| crystal | symmetry | functional | Ru NQCC (absolute value) [MHz] | highest nuclear quadrupole resonance frequency of ruthenium [MHz] | zz component of the Cl electric-field-gradient tensor in its principal axis system [×10²¹ V/m²] | electric field gradient asymmetry η at the chlorine nucleus | Cl NQCC (absolute value) [MHz] | highest nuclear quadrupole resonance frequency of chlorine [MHz] |
|---|---|---|---|---|---|---|---|---|
| C16H21ClNRu | P-1 | r²SCAN+rVV10 | 144 | 38.7 | 13.0 | 0.19 | 25.7 | 12.9 |